r²SCAN+rVV10 gives C4H9B5La2O15 (space group Cc) a bulk elastic modulus of 51 GPa.
r²SCAN gives V2TaKO8 (space group No. 62) a VB1–VB2 splitting of 0.00 eV.